First-principles data

PBEsol ΔSCF on r2SCAN+rVV10 geometries predicts that a surface Y atom (bonded to 5 O, and to 2 F of the adsorbate; 0.8 Å below the adsorbate-free surface's top heavy atom) beside reacted MoF6 (split into F5Mo (on O and Y) and F (on Y)) on bare (111) slab of bixbyite-phase Y2O3 (surface coverage 0.52 nm⁻²) (remark: its lab check passed, but had no case like this; other products may be lower; less sure for a transition metal in a compound) has a core-level Y 3d5/2 binding-energy shift (relative to the substrate's own line) of 0.40 eV.